pristine Cu(111), reaction Ru(EtCp)2 → Ru(EtCp)* + EtCp* (Ru(EtCp)2 = bis(ethylcyclopentadienyl)ruthenium) at a full inhibitor layer of 1-hexene (bound by BuCHCH2 → C6H11* + ½ H2; 2.7 per nm²), less one molecule per cell,, cell footprint 1.48 nm²; rev-vdW-DF2//r2SCAN+rVV10 (remark: not checked against measurements; the inhibitors move aside, over an unknown barrier); ΔEr for forming the adsorbed products from the non-interacting reactants 0.94 eV
O-terminated TiN(111) with 1 ML O on the sites of the next N layer and H on 1/3 of the O atoms, reaction Mo(C6H6)2 → Mo(C6H6)* + C6H6, surface cell area 0.93 nm², p = 10 Pa; transition-state theory on optB88-vdW//r2SCAN+rVV10 (remark: not checked against measurements; a structure isn't fully relaxed); Ea,des of the gaseous product at 250 °C (Arrhenius) 0.45 eV; log10 k in s⁻¹ for the product desorption step at 250 °C 11.5
1 ML H(fcc)/Ru(0001), tetrakis(ethylmethylamido)hafnium adsorbed, cell footprint 1.01 nm²; transition-state theory on r2SCAN+rVV10 (remark: not checked against measurements; another reaction may be faster; crowded by its periodic images); Arrhenius activation energy for molecular desorption (250 °C) 1.16 eV; log10 of the desorption prefactor of the molecularly adsorbed species in s⁻¹ at 250 °C 19.3; decadic logarithm of the molecular desorption rate constant in s⁻¹ at 150 °C 5.4; decadic logarithm of the molecular desorption rate constant in s⁻¹ at 250 °C 8.1; decadic logarithm of the molecular desorption rate constant in s⁻¹ at 350 °C 9.9; decadic logarithm of the molecular desorption rate constant in s⁻¹ at 450 °C 11.2
HfO2(-111) (monoclinic, hydroxylated, terminal OH 2.3/nm², bridging OH 2.3/nm²), MoCl5 adsorbed on a full inhibitor layer of (dimethylamino)trimethylsilane (bound by SiMe3(NMe2) + H* → SiC3H9* + C2H7N; 3.1 per nm²), less one molecule per cell,, surface cell area 1.31 nm², p = 10 Pa; transition-state theory on r2SCAN+rVV10 (remark: not checked against measurements; the reference layer relaxed to a lower form; with estimated vibrations); base-10 logarithm of the equilibrium fractional coverage of the intact adsorbate at 400 °C, without reactions -5.1
β-phase Si3N4(0001) covered by 6.0 OH and 6.0 NH per nm², bis(ethylbenzene)molybdenum adsorbed, cell footprint 1.50 nm²; transition-state theory on ωB97M-V//r2SCAN+rVV10 (remark: not checked against measurements; the slab has a lower form); Arrhenius activation energy for molecular desorption (250 °C) 0.91 eV; decadic logarithm of the molecular desorption rate constant in s⁻¹ at 150 °C 7.3; decadic logarithm of the molecular desorption rate constant in s⁻¹ at 250 °C 9.4; decadic logarithm of the molecular desorption rate constant in s⁻¹ at 350 °C 10.8; decadic logarithm of the molecular desorption rate constant in s⁻¹ at 450 °C 11.8
amorphous SiO2 with 4.1 OH per nm², carrying the product of O-H* + WCl5 → O-WCl4* + HCl, reaction WCl4* + H2 → WHCl3* + HCl, 1.45 nm² cell, gas at 10 Pa; transition-state theory on HSE06-D3(BJ)//r2SCAN+rVV10 (remark: not checked against measurements; one patch of a glass that a learned potential made; the precursor's own reaction is doubtful; the saddle may be that of another motion; the slab has a lower form); Ea(from adsorbed state, 250 °C) in the Arrhenius rate law 0.95 eV; log10 of the first-order rate constant for reaction of the adsorbed species, in s⁻¹, at 250 °C 2.3; log10 of the backward rate constant (s⁻¹) at 250 °C 12.1; base-10 logarithm of the reactive sticking coefficient, 250 °C -10.7
bare amorphous Al2O3 substrate, HfCl4 adsorbed on a full inhibitor layer of aniline (bound by aniline → C6H6N* + H*; 2.7 per nm²), cell footprint 1.11 nm²; r2SCAN+rVV10 (remark: not checked against measurements; one patch of a glass that a learned potential made); adsorption energy for molecular (undissociated) adsorption, negative if favourable -1.24 eV
(2×1)-O/W(110) with 1/2 ML of O at 3-fold sites, reaction [C4H9S]* + MoCl5 → Cl* + [C4H9S]MoCl4 at a full inhibitor layer of butanethiol (bound by BuSH → C4H9S* + ½ H2; 5.3 per nm²), cell footprint 1.70 nm²; optB88-vdW//r2SCAN+rVV10 (remark: not checked against measurements; a higher saddle may lie on the way; an inhibitor lifts off the surface, over an unknown barrier; from a constrained structure, not a true saddle; the adsorbed precursor is ionized, so this holds only at about one per cell); barrier height measured from the adsorbed state 1.68 eV
non-crystalline RuO2 skin on Ru(0001) carrying 3.8 OH groups per nm² (native oxide of ruthenium, modelled), reaction [C2H3O2]* + Ru(EtCp)2 → EtCp* + [C2H3O2]Ru(EtCp)* (Ru(EtCp)2 = bis(ethylcyclopentadienyl)ruthenium) at a full inhibitor layer of acetic acid (bound by AcOH + OH* → C2H3O2* + H2O; 3.8 per nm²), less one molecule per cell,, cell footprint 1.57 nm²; optB88-vdW//r2SCAN+rVV10 (remark: not checked against measurements; from a constrained structure, not a true saddle; its electronic state is in doubt; one patch of a glass that a learned potential made; the reference layer relaxed to a lower form); apparent barrier (transition state vs. separated reactants) 1.21 eV; barrier height measured from the adsorbed state 2.34 eV
Si0.5Ge0.5(100) whose mixed Si-Ge dimers bear OH on Si and H on Ge, on alternating sides of the row, MoCl5 adsorbed on a full inhibitor layer of (dimethylamino)trimethylsilane (bound by SiMe3(NMe2) + H* → SiC3H9* + C2H7N; 3.3 per nm²), less one molecule per cell,, cell footprint 1.22 nm²; r2SCAN+rVV10 (remark: an electron may have moved between the precursor and the surface; one random arrangement of the alloy); shortest adsorbate–surface Cl–H distance (Cl of the adsorbate, H of the surface) 2.13 angstrom; Δz of the precursor's Mo from the undisturbed layer's top heavy atom, positive above it 0.5 angstrom